DFT results

At the HSE06 on r2SCAN geometries level, an O atom (bonded to 2 In and 2 Zn; 3.78 Å from the defect) at interstitial H (charge -1; as H on metal; nearest metals Zn at 1.6 Å, Zn at 2.6 Å, Ga at 2.7 Å, Zn at 3.1 Å and In at 3.1 Å) in low-density a-InGaZnO₄ model with ρ = 5.24 g·cm⁻³ (remark: such values missed their lab check; a learned potential made the glass; usually not the lowest form at this charge) shows a ¹⁷O quadrupolar coupling constant C_Q of 2.40 MHz.
At the r2SCAN+rVV10 level, the reaction N(surface) + 3 HF(g) → 3 F(surface) + NH3(g) on restructured bare (0001)-oriented beta-Si₃N₄ surface after exchanging 4.0 × 10¹⁴ N atoms/cm² for 3 F apiece (1.50 nm² surface cell) (remark: not checked against measurements; a rebuilt layer, which a real surface needn't reach; its edge-sharing tetrahedra may be unusually reactive) shows a ΔE_r averaged over coverage from 0 to this value of -6.79 eV and a mean reaction energy between 2.7 nm⁻² and this coverage of -5.10 eV.